First-principles data

Task: estimate the r2SCAN meta-GGA result for triclinic Er2(SeO3)3 (P-1).
Answer: avg. Bader vol. (Er) 12.6 Å3, avg. Bader vol. (Se) 15.8 Å3 and avg. Bader vol. (O) 15.1 Å3

Task: estimate the r2SCAN meta-GGA result for rhombohedral calcium chromium sulfide CaCr6S8 (R-3).
Answer: avg. Bader vol. (Ca) 14.7 Å3, avg. Bader vol. (Cr) 10.5 Å3 and avg. Bader vol. (S) 24.6 Å3

Q: What does r2SCAN meta-GGA give for tetragonal cerium ruthenium silicide CeRuSi (P4/nmm)?
A: The avg. Bader vol. (Ce) is 24.0 Å3, the avg. Bader vol. (Ru) is 18.2 Å3 and the avg. Bader vol. (Si) is 19.0 Å3.

Q: What does r2SCAN meta-GGA give for monoclinic scandium tantalum niobium carbide ScTa2NbC4 (P2/m)?
A: The avg. Bader vol. (Sc) is 8.6 Å3, the avg. Bader vol. (Ta) is 10.8 Å3, the avg. Bader vol. (Nb) is 11.1 Å3 and the avg. Bader vol. (C) is 12.4 Å3.

Task: estimate the r2SCAN+rVV10 result for orthorhombic K2SnHCl5 (Cmc21).
Answer: avg. Bader vol. (K) 20.3 Å3, avg. Bader vol. (Sn) 22.6 Å3, avg. Bader vol. (H) 3.9 Å3 and avg. Bader vol. (Cl) 33.1 Å3

Q: What does r2SCAN+rVV10 give for orthorhombic lanthanum tin phosphide La5Sn2P2 (Cmce)?
A: The avg. Bader vol. (La) is 24.8 Å3, the avg. Bader vol. (Sn) is 36.3 Å3 and the avg. Bader vol. (P) is 33.2 Å3.

Task: estimate the r2SCAN meta-GGA result for rhombohedral Y-Co-Ni-Ga compound YCoNi2Ga4 (R-3m).
Answer: avg. Bader vol. (Y) 16.5 Å3, avg. Bader vol. (Co) 11.8 Å3, avg. Bader vol. (Ni) 14.5 Å3 and avg. Bader vol. (Ga) 15.8 Å3

Q: What does r2SCAN+U give for TiV5(PO4)6 (P1)?
A: The avg. Bader vol. (Ti) is 6.8 Å3, the avg. Bader vol. (V) is 8.9 Å3, the avg. Bader vol. (P) is 2.8 Å3 and the avg. Bader vol. (O) is 15.0 Å3.

Q: What does r2SCAN meta-GGA give for Sr2PdCu3Ga4 (P-4m2)?
A: The avg. Bader vol. (Sr) is 18.4 Å3, the avg. Bader vol. (Pd) is 22.1 Å3, the avg. Bader vol. (Cu) is 18.3 Å3 and the avg. Bader vol. (Ga) is 19.2 Å3.

Q: What does r2SCAN meta-GGA give for orthorhombic Nb-Pd-Al compound Nb12PdAl3 (Pmmm)?
A: The avg. Bader vol. (Nb) is 17.6 Å3, the avg. Bader vol. (Pd) is 20.5 Å3 and the avg. Bader vol. (Al) is 15.4 Å3.

Q: What does r2SCAN meta-GGA give for monoclinic lutetium scandium cobalt silicide LuScCoSi2 (C2/m)?
A: The avg. Bader vol. (Lu) is 15.5 Å3, the avg. Bader vol. (Sc) is 11.0 Å3, the avg. Bader vol. (Co) is 15.5 Å3 and the avg. Bader vol. (Si) is 20.8 Å3.

Q: What does r2SCAN meta-GGA give for monoclinic zinc beryllium selenide ZnBe2Se3 (Cc)?
A: The avg. Bader vol. (Zn) is 14.0 Å3, the avg. Bader vol. (Be) is 2.4 Å3 and the avg. Bader vol. (Se) is 31.5 Å3.

Q: What does r2SCAN meta-GGA give for Pd4AuHgAs (P4/mmm)?
A: The avg. Bader vol. (Pd) is 16.7 Å3, the avg. Bader vol. (Au) is 18.4 Å3, the avg. Bader vol. (Hg) is 17.7 Å3 and the avg. Bader vol. (As) is 14.2 Å3.

Task: estimate the r2SCAN+rVV10 result for monoclinic potassium thallium antimonide K6Tl2Sb3 (C2/c).
Answer: avg. Bader vol. (K) 24.7 Å3, avg. Bader vol. (Tl) 36.9 Å3 and avg. Bader vol. (Sb) 58.9 Å3

Task: estimate the r2SCAN meta-GGA result for hexagonal sodium calcium yttrium hydride NaCaYH6 (P-6).
Answer: avg. Bader vol. (Na) 9.3 Å3, avg. Bader vol. (Ca) 13.1 Å3, avg. Bader vol. (Y) 14.3 Å3 and avg. Bader vol. (H) 10.9 Å3

Q: What does r2SCAN meta-GGA give for cubic ordered Hf0.5Ti0.5Zn (Fm-3m)?
A: The avg. Bader vol. (Hf) is 16.2 Å3, the avg. Bader vol. (Ti) is 12.4 Å3 and the avg. Bader vol. (Zn) is 18.6 Å3.

Q: What does r2SCAN meta-GGA give for cubic Mg-Nb-Ru-Rh compound MgNbRuRh (F-43m)?
A: The avg. Bader vol. (Mg) is 4.9 Å3, the avg. Bader vol. (Nb) is 13.5 Å3, the avg. Bader vol. (Ru) is 21.1 Å3 and the avg. Bader vol. (Rh) is 21.1 Å3.

Task: estimate the r2SCAN+U result for CeBr2Cl (P21/m).
Answer: avg. Bader vol. (Ce) 19.8 Å3, avg. Bader vol. (Br) 33.6 Å3 and avg. Bader vol. (Cl) 26.9 Å3

Task: estimate the r2SCAN meta-GGA result for Sr2Au3Sn5 (Ibam).
Answer: avg. Bader vol. (Sr) 21.0 Å3, avg. Bader vol. (Au) 29.2 Å3 and avg. Bader vol. (Sn) 26.7 Å3

Task: estimate the r2SCAN meta-GGA result for tetragonal V-Mn-Co compound VMn2Co (P4/mmm).
Answer: avg. Bader vol. (V) 11.4 Å3, avg. Bader vol. (Mn) 12.7 Å3 and avg. Bader vol. (Co) 13.2 Å3

Q: What does r2SCAN meta-GGA give for orthorhombic La-Pd-Ga compound La3PdGa10 (Pmmm)?
A: The avg. Bader vol. (La) is 23.6 Å3, the avg. Bader vol. (Pd) is 19.9 Å3 and the avg. Bader vol. (Ga) is 20.3 Å3.

Q: What does r2SCAN+U give for rhombohedral cobalt manganese oxide CoMn3O8 (R-3m)?
A: The avg. Bader vol. (Co) is 6.7 Å3, the avg. Bader vol. (Mn) is 6.8 Å3 and the avg. Bader vol. (O) is 12.8 Å3.

Task: estimate the r2SCAN meta-GGA result for trigonal AcCrPoO6 (P-31c).
Answer: avg. Bader vol. (Cr) 7.3 Å3, avg. Bader vol. (Ac) 22.8 Å3, avg. Bader vol. (Po) 12.5 Å3 and avg. Bader vol. (O) 15.0 Å3

Q: What does r2SCAN+rVV10 give for monoclinic C8H8Cd2N16 (P21/c)?
A: The avg. Bader vol. (Cd) is 15.7 Å3, the avg. Bader vol. (C) is 7.1 Å3, the avg. Bader vol. (N) is 14.0 Å3 and the avg. Bader vol. (H) is 4.8 Å3.